First-principles data

| formula | symmetry | method | formation enthalpy [eV/atom] |
|---|---|---|---|
| rhombohedral K3Ac2Te4I | R-3m | r²SCAN+rVV10 | -1.65 |
| rhombohedral BiNiF6 | R-3 | r²SCAN+U | -2.22 |
| YbBi2O4Cl | P4/mmm | DFT (r2SCAN) | -2.10 |
| monoclinic PbCr2Se4 | P2/m | DFT (r2SCAN) | -0.74 |